Calculations on the Be_Si-S_C associate in 4H-SiC [P63mc, #186] (4H polytype, charge +1, spin 1/2, on the hexagonal site of Si and the quasi-cubic site of C, about C1 symmetry, nucleus: C with 4 Si at 1.88 to 1.90 Å, 2.97 Å from the atom with the most spin) with r2SCAN on HSE06 geometries yield a net spin on the atom (in its Voronoi cell) of 0.069 electrons. With PBEsol on HSE06 geometries, we obtain for Ag_Zr in monoclinic ZrO2 (charge 0, spin 1/2, about C1 symmetry, nucleus: Ag with 4 O at 1.94 to 2.01 Å, part of the defect, 3.02 Å from the atom with the most spin) (remark: a lower, rearranged state exists) a net spin on the atom (in its Voronoi cell) of 0.008 electrons. With r2SCAN on HSE06 geometries, we obtain for the N_O-Sc_Hf associate in polar orthorhombic HfO2 [Pca21, #29] (charge +3, spin 1/2, on the O site with 3 Hf at a mean 2.10 Å, about C1 symmetry, nucleus: Hf with 6 O at 2.04 to 2.23 Å and 1 N at 2.30 Å, 2.3 Å from the atom with the most spin) (remark: the electron may be partly the host's own) a net spin on the atom (in its Voronoi cell) of 0.003 electrons. With r2SCAN on HSE06 geometries, we obtain for Ga_P in GaP (charge +1, spin 3/2, about Td symmetry, nucleus: P with 4 Ga at 2.34 to 2.37 Å, 3.88 Å from the atom with the most spin, mean of 12 alike) (remark: the ground state is unsure) a net spin on the atom (in its Voronoi cell) of 0.061 electrons. Calculations on the Ga_Si-Se_Si associate in Si (charge 0, spin 1/2, about C3v symmetry, nucleus: Si with 4 Si at 2.35 to 2.36 Å, 3.72 Å from the atom with the most spin, mean of 6 alike) with DD-PBE0 on HSE06 geometries (remark: probably depends on the cell's size) yield a net spin on the atom (in its Voronoi cell) of 0.013 electrons. With PBEsol on HSE06 geometries, we obtain for Sc_Sn in rutile SnO2 (charge +1, spin 1, about C2v symmetry, nucleus: Sn with 6 O at 2.00 to 2.18 Å, 2.18 Å from the atom with the most spin, mean of 2 alike) (remark: not a gapped ground state in this method) a net spin on the atom (in its Voronoi cell) of -0.006 electrons. Calculations on the La_Hf-Si_Hf associate in ordered Hf0.5Zr0.5O2 [Pc, #7] (polar orthorhombic phase, Hf and Zr in alternate (001) planes, charge 0, spin 1/2, about C1 symmetry, nucleus: Si with 4 O at 1.66 to 1.69 Å, part of the defect, 3.0 Å from the atom with the most spin) with HSE06 (remark: a lower, rearranged state exists) yield a net spin on the atom (in its Voronoi cell) of -0.003 electrons, a net s spin on the atom (in its PAW sphere) of -0.001 electrons, a net p spin on the atom (in its PAW sphere) of -0.003 electrons and a net d spin on the atom (in its PAW sphere) of 0.001 electrons. With r2SCAN on HSE06 geometries, we obtain for the Hf_La-V_La associate in hexagonal La2O3 (charge -1, spin 1/2, about C1 symmetry, nucleus: La with 7 O at 2.32 to 2.89 Å, 2.65 Å from the atom with the most spin) (remark: this charge is never the stable one; not fully relaxed) a net spin on the atom (in its Voronoi cell) of -0.003 electrons. Calculations on Pd on Al's site in wurtzite AlN [P63mc] (charge -2, spin 1/2, about Cs symmetry, nucleus: Pd with 4 N at 2.15 to 2.31 Å, part of the defect and with the most spin) with DD-PBE0 on HSE06 geometries yield a net spin on the atom (in its Voronoi cell) of 0.714 electrons. Calculations on Pt_In in InP (charge +1, spin 1, about Cs symmetry, nucleus: In with 4 P at 2.55 to 2.60 Å, 4.13 Å from the atom with the most spin, mean of 2 alike) with DD-PBE0 on HSE06 geometries (remark: the ground state is unsure) yield a net spin on the atom (in its Voronoi cell) of 0.024 electrons. Calculations on the Mg_Ti-V_O associate in rutile TiO2 [P42/mnm, #136] (charge -1, spin 1/2, about C1 symmetry, nucleus: Ti with 6 O at 1.92 to 2.00 Å, 3.58 Å from the atom with the most spin, mean of 2 alike) with r2SCAN on HSE06 geometries yield a net spin on the atom (in its Voronoi cell) of 0.026 electrons. Calculations on the Ca_Al-F_O associate in corundum (Al2O3) (charge +1, spin 1/2, about C1 symmetry, nucleus: F with 2 Al at 1.83 to 1.99 Å and 1 Ca at 2.10 Å, part of the defect, 5.73 Å from the atom with the most spin) with PBEsol on HSE06 geometries yield a net spin on the atom (in its Voronoi cell) of 0.000 electrons.